Computed values

According to HSE06, the Ta_Al defect in AlN (aluminium nitride) (charge +1, spin 1/2, about Cs symmetry, nucleus: Al with 4 N at 1.87 to 1.91 Å, 3.03 Å from the atom with the most spin) (remark: the sign means little, as η is near 1) has a ²⁷Al CQ of 4.66 MHz and an asymmetry parameter of the electric-field-gradient (EFG) tensor of 0.96.